Computed values

GaF$_3$ (01$\bar{1}$2) facet at its site of sixfold coordination, ligand transfer F* + TiCl4 → Cl* + TiFCl3, which hands Cl to a top Ga atom (originally bonded to 6 F), cell area 2.01 nm²; HSE06-D3(BJ)//r2SCAN+rVV10 (remark: not checked against measurements); lowest bound-state energy found, referenced to the separated reactants: -1.84 eV; reaction energy from the deepest bound state found to the separated products: 1.60 eV
ScF3(100) at its fivefold site, ligand transfer F* + Hacac → acac* + HF, which hands acac to a top Sc atom (originally bonded to 5 F), 1.62 nm² cell; RPBE//r2SCAN+rVV10 (remark: not checked against measurements); lowest bound-state energy found, referenced to the separated reactants: -0.93 eV; reaction energy from the deepest bound state found to the separated products: 0.80 eV